Calculated properties

Task: estimate the DFT-HSE06 result for CaCuAlP2 (space group P3m1).
Answer: theoretical least direct gap 1.19 eV

Q: What does DFT-r2SCAN give for Sr2ZnF6 (space group Cmce)?
A: The formation energy is -3.65 eV/atom.

Task: estimate the DFT-HSE06 result for O<sub>6</sub>ScSr<sub>2</sub>Ta (space group C2/m).
Answer: volume 13.1 Å³/atom

Task: estimate the r2SCAN+D4 result for natisite-type lithium titanium silicate.
Answer: magnetic moment 0.00 μB/atom

Task: estimate the DFT-PBE result for BNNiSc (space group P4/nmm).
Answer: formation energy -1.09 eV/atom

Q: What does DFT-r2SCAN give for Ce3B2N4 (space group Immm)?
A: The density is 7.08 g/cm³, the energy above competing phases is -14 meV/atom and the states at Fermi level is 0.74 per eV per atom.
In experiments on it, the density is 6.86 g/cm³ (orthorhombic, single crystal, calculated from X-ray cell).

Task: estimate the DFT-r2SCAN result for YIn2 (space group P63/mmc).
Answer: theoretical band gap 0.00 eV

Q: What does DFT-r2SCAN give for BaTiF6 (space group P42/mcm)?
A: The density is 3.94 g/cm³, the energy above competing phases is 39 meV/atom and the cohesive energy is 5.43 eV/atom.

Task: estimate the DFT-r2SCAN result for HfCoH6 (space group F-43m).
Answer: density 6.95 g/cm³, energy above competing phases -1 meV/atom, cohesive energy 3.39 eV/atom and states at Fermi level 0.17 per eV per atom

Task: estimate the DFT-r2SCAN result for B<sub>4</sub>MoV (space group P2<sub>1</sub>/m).
Answer: density 6.03 g/cm³, energy above competing phases 44 meV/atom, cohesive energy 6.41 eV/atom and states at Fermi level 0.31 per eV per atom

Task: estimate the DFT-r2SCAN result for K2Ni3S2 (space group R-3m).
Answer: volume 23.5 Å³/atom

Q: What does DFT-r2SCAN give for LiBaBr3 (space group Cmcm)?
A: The magnetic moment is 0.00 μB/atom.

Task: estimate the r2SCAN+U result for Mn<sub>5</sub>O<sub>8</sub> (space group C2/m).
Answer: lead of parallel spins over the best other order 6 meV per magnetic atom

Q: What does DFT-r2SCAN give for Na<sub>3</sub>Sb<sub>2</sub>Ti (space group Ibam)?
A: The largest atomic moment is 0.96 μB, the magnetisation is 0.00 T and the lead of parallel spins over the best other order is -3 meV per magnetic atom.

Task: estimate the r2SCAN+rVV10 result for OTeZr (space group R-3m).
Answer: shear modulus 30 GPa and Young's modulus 74 GPa

Task: estimate the DFT-HSE06 result for La<sub>2</sub>O<sub>2</sub>PdS<sub>2</sub> (space group Immm).
Answer: volume 19.3 Å³/atom